We ran PET-MAD-S 1.6 (machine-learned potential) on TaNbC$_{2}$ [R$\bar{3}$m, No. 166] (biaxial ε$_{∥}$ = +1.5%, (0001) plane) and found that its volume is 11 Å³ per atom.
When Pt$_{2}$Ni$_{2}$GeSi$_{3}$ [Pm, No. 6] is calculated with PBEsol, the volume is 14 Å³ per atom.